With DFT-r2SCAN, we obtain for Cd2SnSiAs4 (I-42m) (remark: without LO-TO splitting) a maximum zone-center phonon frequency (no LO-TO splitting) of 390 1/cm. With DFT-r2SCAN, we obtain for monoclinic Cs2HgPbS4 (#5) (remark: without LO-TO splitting) a maximum zone-center phonon frequency (no LO-TO splitting) of 339 1/cm. Calculations on Zr3S2Se4 (R3) (+2% uniaxial strain along [0001]) with GFN1-xTB (tight binding) (remark: doubtful: it relaxed to a cell whose proportions differ from the given one's by over 8%; without LO-TO splitting) yield a maximum zone-center phonon frequency (no LO-TO splitting) of 258 1/cm. Calculations on CdI2-type VI2 (+1.5% [1-100] uniaxial strain) with MACE-MPA-0+D3(BJ) (machine-learned potential) (remark: without LO-TO splitting) yield a maximum zone-center phonon frequency (no LO-TO splitting) of 212 1/cm. Calculations on Cs2TaOF5 (I4mm) with MACE-MPA-0 (machine-learned potential) (remark: without LO-TO splitting) yield a maximum zone-center phonon frequency (no LO-TO splitting) of 833 1/cm. With SevenNet-0 (machine-learned potential), we obtain for rhombohedral CoPt2NiSi2 (#160) (remark: doubtful: it relaxed to a cell whose proportions differ from the given one's by over 8%; without LO-TO splitting) a maximum zone-center phonon frequency (no LO-TO splitting) of 349 1/cm. Calculations on hexagonal Zr6PtSb2 (#189) (biaxial ε∥ = +1.2%, (11-20) plane) with DFT-r2SCAN (remark: without LO-TO splitting) yield a maximum zone-center phonon frequency (no LO-TO splitting) of 219 1/cm. Calculations on rhombohedral Mg2LaBiO6 (#148) with DFT-PBEsol (remark: without LO-TO splitting) yield a maximum zone-center phonon frequency (no LO-TO splitting) of 612 1/cm. With DFT-PBEsol, we obtain for rhombohedral Mg2Zn3S3Te2 (#160) (+2% [1-100] uniaxial strain) (remark: without LO-TO splitting) a maximum zone-center phonon frequency (no LO-TO splitting) of 355 1/cm. Calculations on tetragonal Y2ScInN4 (#139) with PET-OMAD-S (machine-learned potential) (remark: without LO-TO splitting) yield a maximum zone-center phonon frequency (no LO-TO splitting) of 523 1/cm. With MACE-MPA-0 (machine-learned potential), we obtain for tetragonal Pt2CuSi (#123) (remark: without LO-TO splitting) a maximum zone-center phonon frequency (no LO-TO splitting) of 264 1/cm. With rVV10, we obtain for orthorhombic F (#64) (pressure: 2 GPa) (remark: without LO-TO splitting) a maximum zone-center phonon frequency (no LO-TO splitting) of 861 1/cm.